Formula & Case & Functional & Remark & Quadrupole coupling C_Q of ¹⁷O [MHz] \\
\hline
InGaZnO4 with an amorphous structure & O atom (bonded to 4 In; 3.58 Å from the defect) at an O vacancy (charge 0; the missing O was bonded to 1 In, 1 Ga and 1 Zn; nearest metals In at 1.8 Å, Zn at 1.9 Å, Ga at 2.3 Å, In at 2.9 Å and In at 3.5 Å) & HSE06 on r2SCAN geometries & such values missed their lab check; a learned potential made the glass & -2.53 \\